Computed values

With HSE06 hybrid DFT, we obtain for tetragonal lithium nickel vanadium oxide LiNiVO₄ (P4₃22) a volume of 9.8 A^3/atom. With r2SCAN meta-GGA, we obtain for monoclinic intermetallic Co₃Ni₈ (C2/m) a volume of 10.6 A^3/atom. With r2SCAN meta-GGA, we obtain for LuTa7O19 (P-6c2) a depth of the electron polaron state below the conduction band minimum of 0.71 eV, a self-trapping energy EST for electrons of 0.26 eV and a depth of the self-trapped electron level on Ta of 0.71 eV. Calculations on an orthorhombic hafnium niobium carbide HfNb₂C₂(001) slab (Immm) with r2SCAN+rVV10 yield a surface energy γ of 3.21 J m⁻². Calculations on HfNb5C6 (C2/m) with r2SCAN meta-GGA yield a G-modulus of 210 GPa and a Young modulus of 512 GPa. With HSE06 hybrid DFT, we obtain for monoclinic NbIn₁₂Sb₃O₂₈ (C2/m) a theoretical fundamental gap including spin–orbit effects of 2.51 eV, a density ρ of 7.11 g cm⁻³ and a decomposition energy (negative if stable) of 83 meV atom⁻¹. With r2SCAN meta-GGA, we obtain for monoclinic manganese iron carbide Mn₄FeC₂ (C2) an E_form of 0.04 eV/atom. With the study of a defect (r2SCAN, against HSE06's band edges), we obtain for interstitial Co in Sn3GeO5 (P21) an E_form (mid-gap Fermi level, growth conditions favoring the defect) of 1.63 eV and a ΔEf of the interstitial (EF at mid-gap, μ of the pure element) of 1.42 eV. With r2SCAN meta-GGA, we obtain for cubic dysprosium silver arsenide Dy₃Ag₃As₄ (I4̄3d) a density ρ of 8.70 g cm⁻³ and a decomposition energy (negative if stable) of 319 meV atom⁻¹. Calculations on trigonal calcium beryllium oxide CaBeO₂ (P3₁21) with r2SCAN meta-GGA yield a B0 of 144 GPa. With r2SCAN+rVV10, we obtain for orthorhombic lithium aluminum selenide LiAlSe₂ (Pna2₁) a volume of 23.0 A^3/atom. Calculations on La3Cu4 (Cmcm) with r2SCAN meta-GGA yield an rms Fermi velocity of 2.91 10⁵ m/s, an ωp (E ∥ a) of 2.79 eV, an intraband plasma frequency for b-axis polarisation of 2.82 eV and a plasma frequency along the c axis of 2.94 eV. Calculations on trigonal VBaTeO₆ (P3̄1c) with r2SCAN+U yield a largest site-resolved magnetic moment of 0.81 μB, a magnetisation μ0M of 0.00 T and a magnetic energy difference ΔE = E_other − EFM (lowest-energy other order) of -6 meV per magnetic atom. Calculations on a cubic intermetallic BaAuGa(201) slab (P2₁3) with r2SCAN meta-GGA yield a surface energy γ of 0.72 J m⁻². Calculations on monoclinic copper nickel chromium oxide CuNiCr₂O₈ (C2/m) with r2SCAN+U+rVV10 (remark: the magnetic order is undecided) yield a largest site-resolved magnetic moment of 1.64 μB, a magnetisation μ0M of 0.00 T and a magnetic energy difference ΔE = E_other − EFM (lowest-energy other order) of -22 meV per magnetic atom. Calculations on chalcopyrite GaLiTe₂ with r2SCAN+rVV10 yield a density ρ of 4.65 g cm⁻³, a decomposition energy (negative if stable) of -20 meV atom⁻¹ and an atomization energy per atom of 3.12 eV/atom.